Computed values

Calculations on the (100) surface of YGaAlN3 (P2_1) (t_film = 10.2 Å) with HSE06@PBE yield a theoretical lowest direct bandgap of 2.937 eV.